First-principles data

MgCo (space group P4/nmm, tetragonal)
functional: DFT-r2SCAN
magnetization M: 0.89 μB/atom

CsTeCl6 (space group R-3m, rhombohedral)
functional: r2SCAN+rVV10
magnetization M: 0.00 μB/atom

Zn2CoBr6 (space group Ibam, orthorhombic)
functional: r2SCAN+U+rVV10
magnetization M: 0.00 μB/atom

C10H8MnN14 (space group P-1, triclinic)
functional: r2SCAN+rVV10
magnetization M: 0.00 μB/atom

CrPt5 (space group Cmmm)
functional: DFT-r2SCAN
magnetization M: 0.00 μB/atom

Hg2MnF8 (space group C2/m, monoclinic)
functional: r2SCAN+U
magnetization M: 0.27 μB/atom

Co2Ni5 (space group C2/c, monoclinic)
functional: DFT-r2SCAN
magnetization M: 1.06 μB/atom

Sc11Ni4In9 (space group Cmmm)
functional: DFT-r2SCAN
magnetization M: 0.03 μB/atom